DFT results

CdZnSSe [Pm, monoclinic], under uniaxial strain of -2% in the [010] direction by r2SCAN → hole mass (harmonic mean over directions) 0.320 m_e, energy relative to the unstrained cell 2.143 meV/atom, uniaxial stress, positive in tension -1.351 GPa